Computed values

r2SCAN gives Ag₈Cd₁₆PtAl₇O₃₂ (Cm) (remark: the magnetic order is undecided) a largest atomic moment of 0.26 μB, a magnetisation of 0.01 T and a lead of parallel spins over the best other order of -1 meV per magnetic atom.
r2SCAN gives a neutral Zn vacancy in Zn2Si2AsP3 (C2) a change of the net moment by a vacancy of 0.80 μB.